VSnNb<sub>2</sub>S<sub>8</sub> (Pmm2, No. 25) by PBEsol+DMFT -> largest long-lived d-shell local moment in the paramagnetic state 0.911 Bohr magnetons, maximum equal-time d-shell moment 1.964 Bohr magnetons, quasi-particle mass in units of the bare band mass 1.588
ordered Mg<sub>0.8</sub>Zn<sub>0.2</sub>S (R3m, No. 160), lattice parameters set to Mg<sub>4</sub>ZnSe<sub>5</sub> values by PET-OMAD-S (machine-learned potential) -> Voigt–Reuss–Hill shear modulus 20.02 GPa, E<sub>VRH</sub> 49.67 GPa, second-order elastic constant C<sub>11</sub> 62.49 GPa, second-order elastic constant C<sub>12</sub> 19.16 GPa, second-order elastic constant C<sub>13</sub> 13.83 GPa, second-order elastic constant C<sub>33</sub> 68.60 GPa
ordered WReS<sub>1.5</sub>Te<sub>2.5</sub> (P3m1, No. 156) by rVV10 -> magnetic moment 0.0 μB per atom
C<sub>4</sub>F<sub>12</sub>O<sub>5</sub>Sb<sub>2</sub> (C2/c, No. 15), under 4 GPa by rVV10 -> min. optical phonon freq. at Γ (imag. as negative) 39.37 cm^-1
HgCuAgGeS<sub>4</sub> (I-4, No. 82), -2% uniaxial strain parallel to [100] by PBEsol -> elastic strain energy 1.020 meV/atom, σ (uniaxial, tension positive) -0.751 GPa
K<sub>3</sub>BSb<sub>2</sub> (C2/c, No. 15) by HSE06 -> calculated minimum direct band gap 1.909 eV, direction-averaged hole mass m<sub>h</sub> (harmonic mean) 0.636 m0
MnCu<sub>2</sub>Cl<sub>4</sub> (I-4, No. 82) by PBEsol -> elastic-constant Debye temperature T<sub>D</sub> 141.8 K
CuPdZr<sub>2</sub> (P4/mmm, No. 123) by r²SCAN -> volume 18 A^3/atom
MgC2 (P42/mnm) by mTASK -> CBM effective mass 0.41 m0
ZrHf<sub>2</sub>Se<sub>6</sub> (R-3, No. 148) by CAM-B3LYP -> calculated minimum direct band gap 4.478 eV
ZnCu<sub>2</sub>GeS<sub>4</sub> (Ama2, No. 40), -1.5% (100) biaxial strain by r²SCAN -> maximum first-shell bond length around sulfur 2.434 Å, perpendicular strain ε<sub>⊥</sub> along the (100) normal 1.677 %
TaMoNiAl (F-43m) by SOGGA -> second-order elastic constant C<sub>44</sub> 79.42 GPa, Poisson's ratio (Voigt–Reuss–Hill average) 0.335, longitudinal acoustic velocity (polycrystalline average) 5.390 km/s, polycrystalline transverse sound velocity 2.688 km/s, elastic-constant Debye temperature T<sub>D</sub> 369.3 K
AlNb<sub>2</sub>Ti (P4<sub>2</sub>/mmc, No. 131) by PBEsol+SOC -> DOS within ~0.2 eV of E<sub>F</sub> 1.351 states/eV per atom
PdAu<sub>3</sub> (I4/mmm, No. 139) by HSE06 -> calculated electronic band gap 0.0 eV
VPtGa (Cmcm), -3% uniaxial strain along [010] by HSE06 -> magnetic moment 0.0 μB per atom
La<sub>2</sub>AsSe (Fmmm, No. 69) by BEEF-vdW -> ΔE<sub>f</sub> -1.8 eV per atom